DFT results

Calculations on Ta2Se (space group P4/nmm) with r²SCAN, for the best-conducting or the mean polarisation (remark: above a zero of ε1 at 0.84 eV that is too damped to count) yield a ħω_p of the lowest plasmon (most conductive polarisation or polarisation average) of 21.86 eV.